Calculated properties

* tetragonal CrSnO₄(100) surface (No. 119), d_slab = 5.7 Å: r2SCAN+rVV10 electron affinity 5.45 eV
* Mg2Zn3Se4Te (R3m), (11-20) surface, 6.2 Å film: r2SCAN electron affinity 3.31 eV
* Ni2AuCu8 (C2/m), (001) surface, 11.0 Å film: vdW-DF3-opt1 (remark: doubtful: it includes the strain energy of another functional's geometry) surface formation energy 2.35 J m⁻²
* hexagonal La₃RhPt₂In₃(101̄0) surface (No. 189), d_slab = 19.9 Å: vdW-DF3-opt2 DOS near E_F (about ±0.2 eV) 0.717 states/eV per atom
* orthorhombic Nb₂Pd₄TlGa (No. 47): r2SCAN+SOC DOS near E_F (about ±0.4 eV) 0.643 states/eV per atom
* tetragonal LaYO₂Te (No. 107): r2SCAN+rVV10 directionally averaged hole effective mass (harmonic mean) 0.489 mₑ
* tetragonal Hf₅BN₄ (No. 87): r2SCAN atomic volume 11.9 Å3/atom
* orthorhombic CdHg₂Zn₂Se₅ (No. 44): Stillinger-Weber (force field) arithmetic mean of the Voigt and Reuss shear moduli 24.30 GPa, aggregate Young's modulus Y (VRH) 63.89 GPa, VRH Poisson's ratio 0.315, longitudinal wave speed c_L in a polycrystal 3.665 km/s, transverse elastic wave velocity in the polycrystal 1.905 km/s, Debye temperature Θ_D from the average sound velocity 214.9 K